DFT results

amorphous Ta58Pb31Al11 oxide by r2SCAN+rVV10 (remark: a learned potential made the glass) => dens. 7.585 g/cc, E 64.3 GPa, mean coordination of the cations 5.52, bond length averaged over all bonds 2.124 Å, formation energy per atom (E_form) -2.71 eV per atom
amorphous Si78B22 oxynitride with 43% N by r2SCAN+rVV10 (remark: a learned potential made the glass) => dens. 2.555 g/cc, E 134 GPa, mean coordination of the cations 3.77, bond length averaged over all bonds 1.638 Å, formation energy per atom (E_form) -1.98 eV per atom
a-Sn23Zn7.9Ge5O64 by r2SCAN+rVV10 (remark: a learned potential made the glass) => dens. 6.204 g/cc, E 111 GPa, mean coordination of the cations 5.46, bond length averaged over all bonds 2.029 Å, formation energy per atom (E_form) -1.71 eV per atom
a-Ti22.8La6Nb4.7O66.4 by r2SCAN+rVV10 (remark: a learned potential made the glass) => dens. 4.616 g/cc, E 106 GPa, mean coordination of the cations 6.07, bond length averaged over all bonds 2.085 Å, formation energy per atom (E_form) -3.35 eV per atom
a-Si18.7B12.7Ba6O62.5 by r2SCAN+rVV10 (remark: a learned potential made the glass) => dens. 2.919 g/cc, E 49.6 GPa, mean coordination of the cations 4.25, bond length averaged over all bonds 1.902 Å, formation energy per atom (E_form) -2.90 eV per atom
a-In20.6Zn9.9Ga5.1W4O60.4 by r2SCAN+rVV10 (remark: a learned potential made the glass) => dens. 6.548 g/cc, E 93.0 GPa, mean coordination of the cations 5.13, bond length averaged over all bonds 2.059 Å, formation energy per atom (E_form) -1.84 eV per atom
amorphous silicon-selenium (27 at.% Si and 73 at.% Se) by r2SCAN+rVV10 (remark: a learned potential made the glass) => dens. 3.401 g/cc, E 10.6 GPa, average coordination number 2.54, bond length averaged over all bonds 2.300 Å, formation energy per atom (E_form) -0.320 eV per atom
a-Si29.1Ba6.4O64.5 by r2SCAN+rVV10 (remark: a learned potential made the glass) => dens. 2.967 g/cc, E 58.3 GPa, mean coordination of the cations 4.58, bond length averaged over all bonds 1.968 Å, formation energy per atom (E_form) -3.05 eV per atom
a-Si18.2B9.5Al8.7O63.6 by r2SCAN+rVV10 (remark: a learned potential made the glass) => dens. 2.298 g/cc, E 65.4 GPa, mean coordination of the cations 3.78, bond length averaged over all bonds 1.605 Å, formation energy per atom (E_form) -2.89 eV per atom
a-Al26.8La13.2O60 by r2SCAN+rVV10 (remark: a learned potential made the glass) => dens. 4.434 g/cc, E 96.9 GPa, mean coordination of the cations 5.21, bond length averaged over all bonds 2.116 Å, formation energy per atom (E_form) -3.40 eV per atom
amorphous germanium-tellurium-selenium (35 at.% Ge, 34 at.% Te and 31 at.% Se) by r2SCAN+rVV10 (remark: a learned potential made the glass) => dens. 4.969 g/cc, E 21.9 GPa, average coordination number 2.73, bond length averaged over all bonds 2.536 Å, formation energy per atom (E_form) -0.0598 eV per atom
amorphous Fe69Co12Nb10Cu9 by r²SCAN (remark: a learned potential made the glass) => dens. 8.049 g/cc, average coordination number 12.6, bond length averaged over all bonds 2.624 Å, formation energy per atom (E_form) 0.142 eV per atom
amorphous zirconium-molybdenum-nickel-nitrogen (63 at.% Zr, 22 at.% Mo, 5 at.% Ni and 10 at.% N) by r²SCAN (remark: a learned potential made the glass) => dens. 7.200 g/cc, average coordination number 11.9, bond length averaged over all bonds 3.023 Å, formation energy per atom (E_form) -0.248 eV per atom
a-In21.3Zn14.5W4.4O59.8 by r2SCAN+rVV10 (remark: a learned potential made the glass) => dens. 6.684 g/cc, E 104 GPa, mean coordination of the cations 5.20, bond length averaged over all bonds 2.080 Å, formation energy per atom (E_form) -1.80 eV per atom
amorphous arsenic-selenium (42 at.% As and 58 at.% Se) by r2SCAN+rVV10 (remark: a learned potential made the glass) => dens. 4.447 g/cc, E 15.4 GPa, average coordination number 2.42, bond length averaged over all bonds 2.430 Å, formation energy per atom (E_form) -0.0396 eV per atom
amorphous Ge27S56Te17 by r2SCAN+rVV10 (remark: a learned potential made the glass) => dens. 3.320 g/cc, E 16.6 GPa, average coordination number 2.55, bond length averaged over all bonds 2.309 Å, formation energy per atom (E_form) -0.206 eV per atom